Relaxed structures from a DFT study of Ge on Si's site at the Si core of the 90° Shockley partial in SiC (F-43m)

They can include metastable forms and reference structures, such as a clean host or a free molecule. Learned potentials proposed many of the starting structures, and made any amorphous part.

The defect in the dipole's cell (C288GeSi287, charge +2), relaxed in r2SCAN:
576
Lattice="15.0888 -15.1411 0.0158 16.9147 15.1411 -0.0209 0 0 12.3218" pbc="T T T"
C 8.443 -7.886 0.014
C 13.824 -7.882 0.006
Si 15.608 -7.254 0.006
C 15.644 -5.363 0.008
C 20.928 -5.38 0.008
Si 22.701 -4.782 0.025
Si 6.598 -4.718 0.008
Si 12.088 -4.718 0.003
Si 17.432 -4.734 0.006
C 22.753 -2.899 0.025
C 27.848 -2.914 0.005
C 12.185 -2.819 0.003
C 17.536 -2.846 0.004
Si 14.031 -2.199 0.006
C 14.281 -0.312 0.007
Si 6.062 0.376 0.013
C 16.276 2.212 0.002
C 27.272 2.158 0.001
C 11.079 2.361 0.008
Si 18.082 2.842 -0.003
Si 12.839 2.913 0.012
C 18.153 4.733 0.002
C 23.55 4.679 0.027
C 12.872 4.773 0.012
Si 25.352 5.325 0.002
Si 9.35 5.407 0.001
Si 14.637 5.385 0.007
Si 19.951 5.351 0.004
C 9.342 7.252 0.002
C 14.639 7.26 0.007
C 19.966 7.25 0
Si 11.109 7.862 0.024
Si 16.405 7.89 0
Si 21.755 7.877 0.004
C 11.084 9.72 0.049
C 16.367 9.778 -0.007
C 21.73 9.783 -0.008
Si 12.83 10.36 0.005
Si 18.131 10.408 -0.011
Si 10.956 0.522 0.14
Si 23.545 2.753 0.064
Si 24.524 -2.321 0.17
C 25.058 -0.498 0.605
Ge 8.831 0.503 1.222
C 26.593 -0.492 1.312
C 13.059 -12.935 1.539
Si 14.816 -12.294 1.542
C 14.742 -10.406 1.543
C 20.036 -10.365 1.53
Si 11.131 -9.806 1.549
Si 16.506 -9.769 1.544
C 11.13 -7.887 1.546
C 16.493 -7.885 1.545
C 21.777 -7.874 1.543
Si 12.929 -7.254 1.547
Si 18.263 -7.25 1.544
C 18.293 -5.37 1.545
C 7.55 -5.304 1.545
C 12.963 -5.35 1.549
Si 20.067 -4.751 1.548
Si 9.366 -4.674 1.513
Si 14.771 -4.73 1.549
C 20.148 -2.869 1.543
C 3.83 -2.818 1.548
C 9.405 -2.735 1.459
Si 11.335 -2.156 1.534
Si 16.695 -2.205 1.543
C 22.17 -0.382 1.49
C 16.929 -0.318 1.53
Si 18.76 0.311 1.501
Si 30.179 0.313 1.499
C 3.268 2.228 1.524
C 13.649 2.223 1.549
C 18.959 2.198 1.53
C 8.454 2.386 1.492
Si 26.27 2.725 1.549
Si 20.796 2.802 1.534
Si 4.982 2.912 1.52
Si 15.432 2.854 1.546
Si 10.215 2.977 1.546
C 15.497 4.739 1.546
C 20.846 4.707 1.542
C 26.245 4.664 1.536
C 10.229 4.814 1.548
Si 6.697 5.418 1.519
Si 17.278 5.368 1.542
C 22.667 7.248 1.546
C 17.292 7.259 1.541
Si 13.753 7.88 1.549
Si 19.072 7.887 1.539
C 13.717 9.754 1.548
C 19.043 9.786 1.532
Si 15.466 10.397 1.534
Si 20.821 10.421 1.532
C 15.377 12.283 1.518
Si 17.114 12.929 1.515
C 16.906 14.822 1.498
Si 23.548 -7.283 1.556
Si 7.545 -7.242 1.557
C 23.543 -5.44 1.562
Si 25.293 -4.832 1.627
C 14.873 -2.835 1.552
Si 21.924 -2.271 1.555
Si 26.967 -2.327 1.553
Si 5.611 -2.157 1.561
C 5.345 -0.262 1.587
C 11.749 -0.295 1.6
Si 3.489 0.346 1.552
Si 13.505 0.334 1.568
Si 22.655 5.322 1.566
Si 11.999 5.396 1.552
C 11.994 7.253 1.56
C 25.264 -2.991 1.715
C 24.385 2.106 1.655
Si 23.92 0.232 1.869
Si 8.599 -2.127 3.043
C 9.131 -0.312 2.986
C 29.286 -0.335 3
Si 21.339 0.268 3.02
Si 27.403 0.265 2.957
Si 7.576 2.972 3.036
C 15.718 -12.927 3.08
Si 17.462 -12.283 3.083
C 12.053 -10.422 3.085
C 17.398 -10.402 3.083
Si 13.834 -9.782 3.084
Si 19.148 -9.755 3.081
C 8.443 -7.888 3.094
C 13.824 -7.886 3.085
C 19.134 -7.887 3.084
Si 15.608 -7.255 3.085
Si 20.895 -7.266 3.085
Si 10.236 -7.237 3.084
C 15.644 -5.365 3.087
C 20.904 -5.413 3.088
C 10.255 -5.304 3.075
Si 22.67 -4.841 3.095
Si 6.651 -4.651 3.09
Si 12.079 -4.706 3.09
Si 17.431 -4.736 3.086
C 22.676 -3.017 3.091
C 27.851 -2.9 3.099
C 12.158 -2.803 3.103
C 17.531 -2.848 3.085
C 6.648 -2.674 3.086
Si 2.865 -2.205 3.077
Si 14.023 -2.192 3.097
Si 19.325 -2.224 3.081
C 2.626 -0.31 3.063
C 14.289 -0.307 3.12
C 19.542 -0.336 3.06
Si 0.823 0.324 3.056
Si 10.887 0.349 3.124
Si 16.104 0.325 3.091
C 11.018 2.239 3.072
C 16.284 2.211 3.083
C 21.658 2.155 3.097
C 27.247 2.163 3.06
C 5.829 2.351 3.063
Si 18.089 2.84 3.076
Si 29.034 2.819 3.054
Si 12.797 2.861 3.085
C 12.849 4.739 3.089
C 18.159 4.734 3.08
C 23.547 4.678 3.127
C 7.58 4.817 3.054
Si 25.353 5.322 3.084
Si 9.346 5.415 3.083
Si 14.624 5.367 3.086
Si 19.958 5.354 3.082
C 14.631 7.246 3.087
C 9.34 7.261 3.087
C 19.977 7.261 3.078
Si 11.111 7.856 3.106
Si 16.398 7.882 3.081
Si 21.771 7.896 3.082
C 11.093 9.705 3.131
C 16.361 9.77 3.074
C 21.763 9.824 3.071
Si 12.829 10.362 3.094
Si 18.124 10.402 3.07
C 18.028 12.294 3.057
Si 14.467 12.917 3.05
Si 6.023 0.502 3.195
Si 23.534 2.754 3.184
Si 24.357 -2.345 3.268
C 23.843 -0.513 3.732
Si 8.105 0.517 4.27
C 22.304 -0.502 4.406
C 26.737 -0.38 4.543
C 13.041 -12.939 4.616
Si 14.807 -12.299 4.619
C 14.737 -10.409 4.624
C 20.032 -10.363 4.629
Si 11.15 -9.783 4.627
Si 16.502 -9.771 4.623
C 11.14 -7.873 4.623
C 16.49 -7.887 4.626
C 21.778 -7.873 4.627
Si 18.259 -7.254 4.625
Si 23.548 -7.274 4.642
Si 7.543 -7.243 4.634
Si 12.934 -7.249 4.625
C 18.287 -5.377 4.628
C 23.545 -5.424 4.648
C 7.549 -5.308 4.629
C 12.968 -5.35 4.626
Si 20.061 -4.765 4.627
Si 9.363 -4.676 4.63
Si 14.774 -4.73 4.628
C 20.134 -2.893 4.624
C 3.806 -2.837 4.613
C 14.878 -2.84 4.632
C 9.4 -2.746 4.637
Si 21.907 -2.328 4.613
Si 26.961 -2.271 4.629
Si 5.57 -2.156 4.612
Si 16.696 -2.205 4.627
C 5.158 -0.288 4.644
C 16.929 -0.319 4.629
Si 3.413 0.335 4.618
Si 18.739 0.314 4.607
Si 30.151 0.309 4.561
C 3.255 2.228 4.611
C 13.636 2.222 4.629
C 18.947 2.203 4.62
C 8.44 2.325 4.559
Si 15.427 2.849 4.622
Si 20.776 2.816 4.622
Si 26.341 2.804 4.634
Si 4.974 2.915 4.607
Si 10.197 2.911 4.605
C 15.493 4.735 4.625
C 20.839 4.717 4.627
C 26.281 4.709 4.619
C 10.217 4.772 4.615
Si 22.648 5.334 4.647
Si 6.697 5.415 4.6
Si 11.988 5.377 4.63
Si 17.277 5.364 4.621
C 11.988 7.239 4.641
C 17.29 7.254 4.62
C 22.664 7.254 4.627
Si 13.75 7.87 4.628
Si 19.07 7.881 4.618
C 13.717 9.743 4.627
C 19.037 9.777 4.609
Si 15.462 10.395 4.613
Si 20.813 10.412 4.607
C 15.37 12.285 4.597
Si 17.108 12.928 4.592
C 16.889 14.822 4.568
Si 25.302 -4.821 4.685
C 25.279 -2.972 4.74
Si 11.294 -2.159 4.662
C 11.584 -0.272 4.718
Si 13.442 0.343 4.661
C 24.56 2.141 4.739
Si 24.99 0.259 4.952
C 7.802 -0.284 5.973
Si 21.513 0.258 6.049
Si 8.313 -2.145 6.099
C 19.63 -0.34 6.106
C 29.365 -0.339 6.119
Si 0.797 0.322 6.146
Si 27.568 0.263 6.077
Si 6.033 0.362 6.126
C 21.69 2.156 6.138
C 5.877 2.253 6.13
Si 29.044 2.829 6.149
Si 7.587 2.95 6.098
C 7.579 4.796 6.132
Si 18.124 10.402 6.148
C 18.028 12.294 6.137
Si 14.471 12.907 6.138
C 15.711 -12.927 6.162
Si 17.454 -12.28 6.157
C 12.056 -10.415 6.168
C 17.397 -10.398 6.165
Si 13.836 -9.778 6.167
Si 19.147 -9.742 6.161
C 8.443 -7.887 6.174
C 13.824 -7.883 6.167
C 19.14 -7.873 6.168
Si 15.607 -7.254 6.167
Si 20.908 -7.251 6.168
Si 10.24 -7.246 6.166
C 15.644 -5.364 6.169
C 20.928 -5.382 6.172
C 10.268 -5.328 6.158
Si 22.701 -4.783 6.186
Si 6.598 -4.711 6.164
Si 12.088 -4.719 6.169
Si 17.432 -4.735 6.167
C 22.753 -2.9 6.186
C 27.847 -2.916 6.166
C 6.521 -2.812 6.154
C 12.184 -2.822 6.176
C 17.536 -2.846 6.166
Si 2.867 -2.21 6.156
Si 14.029 -2.2 6.174
Si 19.336 -2.221 6.156
C 2.605 -0.317 6.16
C 14.276 -0.314 6.184
Si 16.088 0.324 6.163
C 16.274 2.21 6.165
C 27.271 2.157 6.163
C 11.069 2.344 6.162
Si 18.08 2.841 6.159
Si 23.545 2.752 6.225
Si 12.826 2.903 6.165
C 18.152 4.731 6.163
C 23.55 4.679 6.187
C 12.866 4.765 6.171
Si 19.95 5.35 6.165
Si 25.352 5.324 6.162
Si 9.346 5.399 6.15
Si 14.632 5.38 6.166
C 9.341 7.247 6.161
C 19.966 7.249 6.161
C 14.636 7.255 6.168
Si 11.106 7.858 6.182
Si 16.401 7.886 6.16
Si 21.755 7.877 6.164
C 11.082 9.718 6.209
C 16.362 9.773 6.154
C 21.729 9.783 6.151
Si 12.829 10.358 6.166
Si 24.524 -2.322 6.331
Si 10.901 0.503 6.301
C 25.059 -0.499 6.765
Si 8.781 0.531 7.308
C 26.593 -0.493 7.474
C 9.389 -2.715 7.631
C 8.456 2.333 7.623
Si 4.987 2.906 7.646
C 13.056 -12.936 7.702
Si 14.813 -12.293 7.703
C 14.74 -10.406 7.706
C 20.039 -10.377 7.696
Si 11.131 -9.807 7.71
Si 16.504 -9.768 7.704
C 11.131 -7.889 7.707
C 16.492 -7.885 7.706
C 21.779 -7.887 7.706
Si 12.929 -7.256 7.709
Si 18.262 -7.25 7.707
Si 23.548 -7.288 7.714
Si 7.544 -7.244 7.715
C 12.965 -5.353 7.712
C 18.292 -5.371 7.708
C 23.543 -5.444 7.723
C 7.548 -5.306 7.702
Si 20.067 -4.752 7.71
Si 9.361 -4.667 7.675
Si 14.772 -4.732 7.711
C 20.149 -2.87 7.704
C 3.816 -2.827 7.704
C 14.875 -2.838 7.715
Si 21.924 -2.271 7.716
Si 26.966 -2.328 7.714
Si 5.595 -2.19 7.703
Si 11.321 -2.162 7.701
Si 16.696 -2.206 7.705
C 22.171 -0.383 7.651
C 5.302 -0.294 7.699
C 16.931 -0.32 7.693
Si 3.424 0.347 7.682
Si 13.483 0.335 7.736
Si 18.761 0.31 7.663
Si 30.172 0.312 7.665
C 3.267 2.228 7.683
C 13.638 2.221 7.71
C 18.959 2.197 7.692
Si 26.27 2.724 7.71
Si 20.796 2.801 7.695
Si 15.426 2.851 7.706
Si 10.207 2.967 7.681
C 15.493 4.736 7.706
C 20.846 4.706 7.703
C 26.245 4.663 7.697
C 10.221 4.805 7.704
Si 22.654 5.321 7.726
Si 6.702 5.402 7.674
Si 11.994 5.391 7.708
Si 17.276 5.366 7.703
C 11.99 7.248 7.72
C 22.667 7.247 7.707
C 17.289 7.256 7.701
Si 13.75 7.877 7.709
Si 19.069 7.883 7.699
C 13.715 9.751 7.709
C 19.037 9.781 7.692
Si 15.463 10.395 7.695
Si 20.814 10.412 7.688
C 15.373 12.281 7.68
Si 17.108 12.927 7.676
C 16.893 14.82 7.669
Si 25.293 -4.835 7.787
C 11.701 -0.296 7.774
C 24.385 2.106 7.816
C 25.264 -2.993 7.876
Si 23.92 0.231 8.029
C 8.875 -0.242 9.095
Si 27.402 0.265 9.12
C 15.722 -12.926 9.242
Si 17.463 -12.277 9.241
C 12.052 -10.423 9.247
C 17.399 -10.401 9.244
Si 13.833 -9.782 9.245
Si 19.149 -9.759 9.241
C 13.824 -7.887 9.247
C 19.135 -7.892 9.245
Si 15.607 -7.256 9.247
Si 20.896 -7.27 9.245
Si 10.235 -7.239 9.244
C 15.645 -5.367 9.248
C 20.904 -5.417 9.249
C 10.254 -5.304 9.233
Si 6.644 -4.672 9.245
Si 17.432 -4.736 9.247
C 17.533 -2.849 9.245
C 6.629 -2.703 9.235
Si 2.867 -2.211 9.238
Si 19.326 -2.224 9.241
Si 8.535 -2.134 9.196
C 2.635 -0.31 9.23
C 19.544 -0.336 9.22
C 29.283 -0.336 9.166
Si 0.816 0.325 9.221
Si 16.104 0.324 9.25
Si 21.341 0.267 9.181
Si 5.812 0.5 9.224
C 16.281 2.211 9.243
C 27.246 2.163 9.222
C 5.86 2.305 9.215
C 11.004 2.26 9.232
Si 18.088 2.839 9.236
Si 29.033 2.818 9.217
Si 7.612 2.935 9.17
Si 12.8 2.87 9.243
C 12.845 4.742 9.25
C 18.158 4.733 9.24
C 7.585 4.781 9.218
Si 25.352 5.321 9.244
Si 9.348 5.408 9.239
Si 14.623 5.368 9.246
Si 19.957 5.352 9.243
C 14.63 7.247 9.247
C 9.337 7.254 9.248
C 19.975 7.259 9.239
Si 16.398 7.882 9.241
Si 21.768 7.891 9.242
C 16.361 9.771 9.235
C 21.757 9.817 9.23
Si 18.124 10.402 9.23
C 18.03 12.295 9.218
Si 14.466 12.917 9.213
C 8.442 -7.889 9.254
Si 22.67 -4.843 9.255
Si 12.08 -4.71 9.251
C 22.676 -3.019 9.252
C 27.85 -2.902 9.261
C 12.157 -2.806 9.263
Si 14.023 -2.196 9.257
C 14.283 -0.309 9.277
Si 10.856 0.396 9.264
C 21.658 2.155 9.257
Si 23.534 2.754 9.345
C 23.546 4.678 9.287
Si 11.11 7.853 9.265
C 11.091 9.702 9.292
Si 12.828 10.361 9.255
Si 24.357 -2.346 9.429
C 23.844 -0.514 9.893
C 22.304 -0.502 10.567
Si 8.38 0.536 10.648
C 26.735 -0.38 10.705
Si 30.153 0.31 10.724
C 16.898 14.823 10.734
C 13.044 -12.938 10.777
Si 14.809 -12.298 10.781
C 14.737 -10.409 10.786
C 20.042 -10.374 10.783
Si 11.149 -9.784 10.788
Si 16.503 -9.771 10.785
C 11.14 -7.874 10.783
C 16.49 -7.888 10.787
C 21.78 -7.879 10.784
Si 12.935 -7.251 10.786
Si 18.259 -7.254 10.785
Si 23.549 -7.275 10.803
Si 7.543 -7.246 10.795
C 12.969 -5.352 10.786
C 18.288 -5.377 10.788
C 23.545 -5.426 10.808
C 7.546 -5.311 10.789
Si 20.061 -4.765 10.787
Si 25.302 -4.822 10.846
Si 9.36 -4.679 10.783
Si 14.775 -4.732 10.788
C 20.135 -2.893 10.785
C 3.821 -2.827 10.774
C 14.881 -2.841 10.79
C 9.386 -2.736 10.779
Si 21.907 -2.328 10.774
Si 26.961 -2.271 10.791
Si 5.597 -2.191 10.769
Si 11.285 -2.166 10.813
Si 16.698 -2.206 10.786
C 5.291 -0.286 10.768
C 11.542 -0.265 10.849
C 16.932 -0.32 10.785
Si 18.741 0.314 10.766
Si 3.428 0.356 10.768
Si 13.445 0.35 10.809
C 3.273 2.233 10.766
C 13.632 2.228 10.788
C 18.947 2.203 10.78
C 8.451 2.327 10.753
Si 20.776 2.816 10.782
Si 26.34 2.804 10.795
Si 4.993 2.91 10.789
Si 10.228 2.942 10.781
Si 15.429 2.852 10.782
C 15.494 4.737 10.785
C 20.839 4.717 10.787
C 26.281 4.709 10.78
C 10.218 4.785 10.781
Si 22.647 5.333 10.808
Si 6.703 5.41 10.761
Si 11.995 5.385 10.794
Si 17.278 5.365 10.781
C 11.989 7.243 10.803
C 17.291 7.256 10.78
C 22.663 7.253 10.788
Si 13.752 7.873 10.79
Si 19.071 7.882 10.779
C 13.719 9.745 10.788
C 19.04 9.781 10.77
Si 15.464 10.398 10.774
Si 20.817 10.411 10.77
C 15.374 12.288 10.759
Si 17.113 12.93 10.756
C 25.279 -2.972 10.901
C 24.559 2.14 10.9
Si 24.989 0.259 11.113
C 7.794 -0.333 12.136
Si 21.513 0.258 12.21
Si 27.568 0.264 12.238
C 15.72 -12.926 12.319
Si 17.462 -12.28 12.328
C 12.056 -10.415 12.329
C 17.401 -10.398 12.323
Si 13.836 -9.778 12.328
Si 19.15 -9.742 12.323
C 19.141 -7.873 12.323
Si 10.24 -7.246 12.325
Si 20.908 -7.249 12.326
C 10.268 -5.328 12.313
C 6.524 -2.821 12.321
Si 2.886 -2.206 12.323
Si 8.319 -2.184 12.268
Si 19.337 -2.221 12.317
C 2.667 -0.31 12.319
C 19.63 -0.339 12.266
C 29.366 -0.339 12.279
Si 0.823 0.326 12.304
Si 16.092 0.325 12.316
C 21.69 2.156 12.299
C 5.887 2.258 12.306
Si 29.045 2.83 12.31
Si 7.587 2.972 12.302
C 7.581 4.809 12.296
C 18.042 12.302 12.299
Si 14.473 12.909 12.3
